DFT results

With harmonic transition-state theory on optB88-vdW//rev-vdW-DF2, we obtain for the reaction RhCp(CO)* → Rh(CO)* + (Cp)* on Rh(100) (remark: the same calculation in rev-vdW-DF2 missed its lab check on barriers; a ligand is bound by another atom than usual; an adsorbate's ring lies on the surface, and has nearly left its metal) a log10 of the forward rate constant in s⁻¹ at 200 °C of 7.5, a log10 of the forward rate constant in s⁻¹ at 300 °C of 8.5 and a log10 of the forward rate constant in s⁻¹ at 400 °C of 9.3. Calculations on the reaction (CH3)3CNH2* → CH3C(CH2)(CH3)NH2* + H* on Mo(110) precovered with 2.3 (EtCp) per nm² (1.75 nm² cell) with harmonic transition-state theory on RPBE//rev-vdW-DF2 (remark: may be too fast, as any rise to the separated fragments isn't counted; the reactant is unbound in this method, so this means little) yield a log10 of the forward rate constant in s⁻¹ at 200 °C of 1.4, a log10 of the forward rate constant in s⁻¹ at 300 °C of 3.3 and a log10 of the forward rate constant in s⁻¹ at 400 °C of 4.7.